Calculated properties

Compound, Symmetry, Theory, Result
PdNi6Co3Sn2, P-3m1, DFT-PBEsol, D(E) averaged from about 0.4 eV below to about 0.4 eV above EF 1.380 states/eV per atom; spin polarization around the Fermi energy -59.15 %; maximum spin magnetic moment on a single atom 1.735 Bohr magnetons
MoWZr2S8, P3m1, DFT (LDA), D(E) averaged from about 0.4 eV below to about 0.4 eV above EF 0.226 states/eV per atom
AuLi2, Pnma, SCAN, D(E) averaged from about 0.4 eV below to about 0.4 eV above EF 0.296 states/eV per atom
TaTi3V6W2, R3m, DFT-HSE06, D(E) averaged from about 0.4 eV below to about 0.4 eV above EF 1.270 states/eV per atom